Simulation summary

an isolated pair of neutral Ir and Pt atoms, lowest electronic state found, the interaction energy over the bare nuclei's repulsion / scalar-relativistic r²SCAN (remark: not checked against measurements) / V(r)/[Z₁Z₂e²/(4πε₀r)] at a separation of 1 Å 0.00367
HfO2(001) (monoclinic, fluorinated, bridging F: 7.6 nm⁻²), Si atom (in C3H9Si; bonded to 3 C, and to O of the surface) of reacted SiMe3Cl (split into C3H9Si (on O) and Cl (on Hf)), adsorbate coverage of 0.95 per nm² / r²SCAN on r²SCAN+rVV10 geometries (remark: one of several forms of this termination; the surface is metastable, as it has a lower form; other products may be lower) / Bader effective charge of silicon in the ground state 2.88 e / q_Bader(Si) with the core hole (hole charge included) 2.09 e / screening electrons gained by the adsorbate with the core hole (Bader count, which overstates charge transfer) 0.25
gas-phase dissociative electron attachment e⁻ + Si(NEtMe)(OMe)3 → Si(NEtMe)(OMe)2⁻ + OCH3 / PBE0-D3(BJ)//ωB97X-D3(BJ) (remark: not checked against measurements) / 0 K thermochemical threshold energy 3.77 eV
low quartz (silica), Cd substituting for Si (CdSi), net spin moment: 0 μB for charge 0, 1 μB for charge -1 / DD-r²SCAN (remark: it has rearranged away from the named sites; a lower electronic state was found; the carrier changes its orbital on the way; one vibration describes it poorly; such barriers missed their lab check, and real ones can be far lower) / non-radiative electron-capture barrier by Marcus theory, starting from charge state 0 0.13 eV / Marcus barrier for hole capture in charge state -1 0.03 eV